Simulation summary

compound	symmetry	system	method	remark	result
IrRu$_{6}$	R$\bar{3}$m	-	PBEsol+DMFT	-	largest lasting moment of a d shell in the paramagnet 0.142 μB; largest instantaneous moment of a d shell 1.594 μB; mass enhancement of the quasiparticles 1.197
beta-BFe	Pnma	-	PBEsol+DMFT	-	largest lasting moment of a d shell in the paramagnet 0.911 μB; largest instantaneous moment of a d shell 1.911 μB; mass enhancement of the quasiparticles 2.305
CoFe$_{4}$Ni$_{2}$Pd	I4/mmm	-	PBEsol+DMFT	-	largest lasting moment of a d shell in the paramagnet 2.199 μB; largest instantaneous moment of a d shell 2.569 μB
CoZnKH6	P312	at 5 GPa	PBEsol+DMFT	-	largest lasting moment of a d shell in the paramagnet 0.047 μB; largest instantaneous moment of a d shell 1.180 μB
Cr$_{3}$RuV$_{2}$	R$\bar{3}$m	constrained to the Ta$_{2}$Cr$_{3}$Ru lattice	PBEsol+DMFT	-	largest lasting moment of a d shell in the paramagnet 0.671 μB; largest instantaneous moment of a d shell 2.070 μB; mass enhancement of the quasiparticles 1.515
BrCs$_{2}$F$_{6}$Fe	I4/mmm	uniaxial strain ∥ [110]: +2.4%, transverse dimensions constant	PBEsol+DMFT	-	largest lasting moment of a d shell in the paramagnet 4.793 μB; largest instantaneous moment of a d shell 4.813 μB
SnTe$_{4}$Ti	P2/m	-	PBEsol+DMFT	-	largest lasting moment of a d shell in the paramagnet 0.092 μB; largest instantaneous moment of a d shell 1.527 μB; mass enhancement of the quasiparticles 1.052
Ru3NiAl4	Cmmm	-	PBEsol+DMFT	-	largest lasting moment of a d shell in the paramagnet 0.085 μB; largest instantaneous moment of a d shell 1.369 μB; mass enhancement of the quasiparticles 1.164
BFe$_{6}$Si$_{2}$	P$\bar{6}$2m	+3% (0001) biaxial strain	PBEsol+DMFT	-	largest lasting moment of a d shell in the paramagnet 1.466 μB; largest instantaneous moment of a d shell 2.132 μB; mass enhancement of the quasiparticles 3.289
Li3RhH6	C2/m	-	PBEsol+DMFT	-	largest lasting moment of a d shell in the paramagnet 0.000 μB; largest instantaneous moment of a d shell 1.052 μB
CoRh$_{4}$	I4/m	constrained to the IrRh$_{4}$ lattice	PBEsol+DMFT	-	largest lasting moment of a d shell in the paramagnet 1.175 μB; largest instantaneous moment of a d shell 1.817 μB; mass enhancement of the quasiparticles 1.878
Fe$_{4}$HfZr	F$\bar{4}$3m	-	PBEsol+DMFT	-	largest lasting moment of a d shell in the paramagnet 0.758 μB; largest instantaneous moment of a d shell 1.946 μB; mass enhancement of the quasiparticles 1.909
Mn$_{3}$Sn	Pm$\bar{3}$m	-	PBEsol+DMFT	not the ground state	largest lasting moment of a d shell in the paramagnet 3.499 μB; largest instantaneous moment of a d shell 3.655 μB
Cr$_{3}$N$_{2}$	R$\bar{3}$c	-	PBEsol+DMFT	-	largest lasting moment of a d shell in the paramagnet 0.395 μB; largest instantaneous moment of a d shell 2.002 μB; mass enhancement of the quasiparticles 1.444
Ag$_{2}$FeS$_{4}$Tl	I$\bar{4}$	-	PBEsol+DMFT	-	largest lasting moment of a d shell in the paramagnet 3.271 μB; largest instantaneous moment of a d shell 3.379 μB
Ag$_{5}$Ti	Cmmm	-	PBEsol+DMFT	-	largest lasting moment of a d shell in the paramagnet 1.115 μB; largest instantaneous moment of a d shell 1.933 μB; mass enhancement of the quasiparticles 1.890